Calculated properties

[PBEsol] rh-diindium trioxide(0001) surface, 7.4 Å film: calculated minimum direct band gap = 1.460 eV; vs lab value: bulk In2O3 (bixbyite, Ia-3): band gap 2.9 eV
[HSE06@PBE] fergusonite YNbO4 (C2/c), (010) surface, 5.5 Å film: calculated minimum direct band gap = 5.948 eV; vs lab value: bulk YNbO4 (C2/c): optical gap 4.3 eV (luminescence excitation spectrum)
[HSE06@PBE] cubic dipotassium hexabromoplatinate(111) surface (Fm-3m, No. 225), 6.1 Å film: calculated minimum direct band gap = 2.668 eV
[HSE06@PBE] Ge2SeSnTe2 (P3m1, No. 156): calculated minimum direct band gap = 0.825 eV
[PBEsol] Al2NP(11-20) surface (P3m1, No. 156), 8.7 Å film: calculated minimum direct band gap = 1.052 eV
[HSE06@PBE] zinc-blende AlP (F-43m): calculated minimum direct band gap = 4.147 eV; vs lab value: smallest direct gap 3.62 eV (zincblende, 298 K)
[HSE06@PBE] 4H-carborundum(10-10) surface (P63mc, No. 186), 10.7 Å film, hydrogen-capped: calculated minimum direct band gap = 3.565 eV; vs lab value: bulk SiC (cubic, F-43m): smallest direct gap 6.0 eV (300 K)
[HSE06] hexagonal-diamond Ge (P63/mmc), (10-10) surface, 6.9 Å film, hydrogen-capped: calculated minimum direct band gap = 1.693 eV